Formula; Space group; System; Theory; Remark; Result
Pt₂PdCu₃; P4/mmm; neutral V_Cu (next to 4 Cu, 4 Pd and 4 Pt), supercell size: 54 atoms, reference: pure elements; GAM; doubtful: it includes the strain energy of another functional's geometry; formation energy E_f 1.44 eV
IrPdSi2; P21/m; (001) surface, 12.1 Å film; HSE06; -; DOS within ~0.2 eV of EF 0.244 states/eV per atom
KH2MnPO5; Pmn21; (100) surface, 11.3 Å film; r²SCAN; not the ground state; ionization energy 4.58 eV
NiAs-type IrSn; -; Mn_Ir, 8.33% Mn doping; PBEsol; -; "DOS within ~0.4 eV of EF 0.501 states/eV per atom; degree of spin polarisation around EF -12.14 %; net magnetic moment of the simulation cell (spin only) 3.162 μ_B; maximum site-projected spin moment 3.275 μ_B"
Ba2CaS3; P-3m1; -; B3LYP; -; "calculated largest spacing between adjacent energy levels near the Fermi level 3.508 eV; calculated energy gap between occupied and unoccupied states 3.508 eV"
Cs2RuCl6; Fm-3m; -; PBEsol; -; net spin moment 0.22 Bohr magnetons per atom
GaAl5P6; R3; neutral P vacancy (site 2 of 4), 48-atom cell, from the pure elements; r²SCAN; -; formation energy E_f 4.76 eV
UPd₂Ga; Pnma; -; MVS; -; "DOS within ~0.4 eV of EF 0.710 states/eV per atom; degree of spin polarisation around EF 39.04 %; maximum site-projected spin moment 2.736 μ_B"
Zr2Pd4ZnAl; P-3m1; (10-10) surface, 3.7 Å film; r²SCAN; -; "mean nearest-neighbour (NN) spacing 2.567 Å; z_max − z_min of the slab's atomic positions 2.894 Å; minimum nearest-neighbour distance 2.539 Å"
Mg₂YSnN; P4/mmm; neutral Sn_Mg, 30 atoms per supercell; r2SCAN+SOC; -; DOS within ~0.4 eV of EF 0.116 states/eV per atom
BaSc₂ZrO₆; Pmn2₁; Y_Ba, 1 out of 4; SCAN+rVV10; -; "net magnetic moment of the simulation cell (spin only) 1 μ_B; maximum site-projected spin moment 0.362 μ_B"
HfZr₂Ti₂N₅; Immm; (001) surface, 15.6 Å slab; r²SCAN; -; surface energy σ 2.77 J m-2
BeHg₃Te₄; I-42m; Cd_Hg (site 2 of 2), 1 out of 12; HSE06; doubtful: it includes the strain energy of another functional's geometry; substitution energy -0.61 eV
InGa₃Se₂S₂; P-3m1; Ge_Ga (next to 1 Ga and 3 Se), 1 out of 18; MS-PBEl; doubtful: it includes the strain energy of another functional's geometry; substitution energy 1.78 eV
Mg₂Cd₃ZnSe₆; Cm; -; HSE06; -; "calculated largest spacing between adjacent energy levels near the Fermi level 2.226 eV; calculated energy gap between occupied and unoccupied states 2.226 eV"
In3AsSSe2; Pmn21; (100) surface, 4.1 Å film; PBEsol; -; E_vac − E_CBM 3.80 eV
NbWMo₂Si₂Ge₆; Imm2; -; r2SCAN-L; -; "DOS within ~0.4 eV of EF 0.301 states/eV per atom; WMoSiGe₃–NbMoSiGe₃ mixing energy (Amm2 endmembers as reference) -0.926 meV/atom"
Fe₂Rh₄Pt₃; C2/m; -; r²SCAN; not the ground state; net spin moment 1.11 Bohr magnetons per atom
Cu₂GeSe₂Te; Imm2; (100) surface, 4.0 Å slab; PBEsol; -; surface energy σ 0.35 J m-2
MgC₂; P4₂/mnm; -; LDA; -; "calculated largest spacing between adjacent energy levels near the Fermi level 2.474 eV; calculated energy gap between occupied and unoccupied states 2.474 eV"
HfZrNbVN₄; P1; -; r²SCAN; -; V/N 11.0 Å³/atom
BaNi₄O₈; R-3m; -; AM05+U; -; "DOS within ~0.4 eV of EF 0.232 states/eV per atom; degree of spin polarisation around EF 10.87 %; maximum site-projected spin moment 1.740 μ_B"
TiVW; P4/nmm; (100) surface, 6.2 Å slab; HSE06; -; calculated energy band gap 0.00 eV
Cd₂MgZn₃S₆; Pm; -; r²SCAN; doubtful: it includes the strain energy of another functional's geometry; E_f -1.03 eV atom⁻¹